{"compound": "spinel Sc2ZnO4", "method": "LDA", "hole effective mass (harmonic mean over directions) [m_0]": 0.928}
{"compound": "Sc2NbVMg4Sb4", "space_group": "C222", "method": "PBEsol", "total magnetic moment per atom [μB per atom]": 0.28}
{"compound": "Ba2Sn2Se3S", "space_group": "I4/mmm", "system": "1 GPa", "method": "LDA", "atomic volume [Å^3/atom]": 28.8}
{"compound": "CdHg3Zn2S6", "space_group": "P3m1", "method": "PBE", "formation energy from the elements [eV per atom]": -0.40}